Simulation summary

At the rVV10 level, NbWTa2S3Te3Se2 (P3m1) shows an average volume per atom of 23.3 Å3/atom. At the r2SCAN+rVV10 level, NiFe (R-3m) shows a near-Fermi-level density of states (DOS, window half-width ≈ 0.2 eV) of 0.913 states/eV per atom, a mean Fermi speed of 3.600 10⁵ m/s, a spin polarisation of the electronic states near the Fermi level of -71.19 % and a maximum site-projected spin moment of 2.868 μ_B. In experiments on Fe0.5Ni0.5 (alloy, Fm-3m), the ordered moment is 2.54 μB (single crystal, for Fe, 300 K, disordered, neutron scattering). According to LAK, W<sub>3</sub>Nb<sub>2</sub> (I4/mmm, no. 139) has a near-Fermi-level density of states (DOS, window half-width ≈ 0.2 eV) of 0.504 states/eV per atom. At the PBEsol level, yttrium orthoaluminate (R-3c, no. 167) shows a ρ<sub>calc</sub> of 5.417 g/cm^3, an average nearest-neighbor distance ⟨d<sub>NN</sub>⟩ of 1.956 Å, a length of lattice vector a of 5.257 Å, a length of lattice vector c of 12.60 Å and an avg. NN distance at the Al site (6 neighbors) of 1.888 Å. As measured, YAlO3 (orthorhombic, Pnma) has a density of 5.35 g/cm³ (single crystal, undoped). At the r2SCAN level, YScInN3 (I4mm) (+4.5% biaxial strain in the (110) plane, other dimensions held) shows a calculated band gap E<sub>g</sub> of 0.72 eV. At the WC level, an ultrathin sheet of tantalum ditelluride (remark: doubtful) shows a near-Fermi-level density of states (DOS, window half-width ≈ 0.2 eV) of 0.667 states/eV per atom. At the PBEsol level, lutetium nickel borocarbide (I4/mmm, no. 139) shows an average volume per atom of 10.3 Å3/atom. At the r2SCAN level, HfTaNb2N4 (P3m1) (on the lattice of TiTaNb2N4) shows a near-Fermi-level density of states (DOS, window half-width ≈ 0.2 eV) of 0.227 states/eV per atom. At the SevenNet-0 (machine-learned potential) level, the niobium titanium tungsten oxide Nb2TiWO8 (Cm) (uniaxial [001] strain of +0.75%) shows an average volume per atom of 14.0 Å3/atom. According to PBE+D3(BJ), epsilon-indium monoselenide (P-6m2, no. 187) ((0001)-plane biaxial strain: +3%) has an average volume per atom of 30.0 Å3/atom. According to PBEsol, GaMg<sub>2</sub>K (F-43m, no. 216) has a single-crystal elastic constant C44 of 10.47 GPa, an isotropic Poisson ratio (VRH) of 0.348, a polycrystalline P-wave velocity of 3.687 km s⁻¹, a S-wave velocity of the polycrystalline material of 1.781 km s⁻¹ and an elastic Debye temperature θ<sub>D</sub> of 202.9 K. At the PBE level, SnHfSi<sub>2</sub>O<sub>8</sub> (I-4m2, no. 119) shows an average volume per atom of 11.0 Å3/atom. According to PBE, AuAg5Cl6 (R3) has a heat of formation of -0.37 eV/atom. At the PBE+U level, an ultrathin sheet of copper(II) fluoride shows an IP of 9.12 eV. According to PBE, HfSiC<sub>2</sub> (P3m1, no. 156) has a ρ<sub>calc</sub> of 7.219 g/cm^3, an average nearest-neighbor distance ⟨d<sub>NN</sub>⟩ of 1.992 Å, a length of lattice vector a of 3.319 Å, a length of lattice vector c of 11.12 Å and an avg. NN distance at the Hf site (4 neighbors) of 2.130 Å. According to PBEsol, SnSi2CGe2 (P3m1) has an average volume per atom of 19.2 Å3/atom.